First-principles data

| compound | case | method | remark | minimum Ru–Ru bond length [angstrom] | longest Ru-Ru bond distance [angstrom] | surface–adsorbate Ru–I bond length [angstrom] |
|---|---|---|---|---|---|---|
| (2×2)-O/Ru(0001) (0.25 ML, hcp hollow) | surface Ru atom (bonded to 9 Ru, and to I of the adsorbate; 1.2 Å below the adsorbate-free surface's top heavy atom; one of 2 alike) beside intact adsorbed TiI4, adsorbate coverage of 0.99 per nm² | r2SCAN+rVV10 | partly dissociated, with a bond stretched by over 18%; at best metastable, as a reacted form is lower; a bond of the surface opens | 2.56 | 2.73 | 2.76 |